Simulation summary

PBEsol + Landauer transport gives Sn-decorated Σ11 (113)[1-10] STGB of FCC Rh (substituting for Rh, 1.19 solute atoms per nm²) (remark: the same calculation in r2SCAN missed its lab check on pure metals' clean boundaries; may not be converged) an increase in resistance-area product over the clean boundary of 0.071 fΩ m², a RA product of 0.272 fΩ m², a mean reflection coefficient for electrons of 39.0 % and an areal Landauer conductance of 1.433 ×10¹⁵ S/m².